Calculated properties

Formula; Case; Method; Remark; Percentage contribution of boron to the conduction band minimum (CBM) [%]; Spin splitting at the bottom of the conduction band (E_minority − E_majority) [eV]
heavily B-doped 4H-SiC (P6_3mc) with 2.08% substitution on the C sublattice (1.0×10²¹ cm⁻³); periodic array of neutral dopants, site beside 4 Si (quasi-cubic), at the undoped r2SCAN lattice, site symmetry 3m, no spin-orbit coupling; TASK on r²SCAN geometries; "not checked against measurements; another form is close in energy, and other methods may prefer it"; 0.7; 0.003